Computed values

Formula  Case  Method  Remark  Core-level C 1s binding-energy shift (relative to C bonded to 3 C and Hf in gaseous Hf(MeCp)2Me(OMe)) [eV]
α-cristobalite SiO₂(101) slab with single (Q3) silanols at a coverage of 4.9 nm⁻²  C atom (in C8H13HfO; bonded to 3 C and Hf) of the adsorbed product of the step O-H* + Hf(MeCp)2Me(OMe) → O-Hf(MeCp)Me(OMe)* + MeCpH, adsorbed at a surface density of 0.61 × 10¹⁴ per cm²  HSE06 ΔSCF on r2SCAN+rVV10 geometries  not checked against measurements; the product may have lower forms  0.40